{"compound": "HfNbC2", "space_group": "P4/nmm", "system": "(001) surface", "method": "DFT (r2SCAN)", "r²SCAN adsorption energy E_ads of molecularly adsorbed H2O [eV]": -0.60}
{"compound": "Mg2Zn2Te3Se", "space_group": "P-4m2", "method": "hybrid DFT (HSE06)", "calculated band-gap energy [eV]": 2.34}
{"compound": "Cs2ZnTe2", "space_group": "P-4m2", "method": "r2SCAN+rVV10", "calculated band-gap energy [eV]": 0.78}
{"compound": "Ti3Cr2Tc2", "space_group": "R-3m", "method": "DFT (r2SCAN)", "volume [Å3/atom]": 14.7}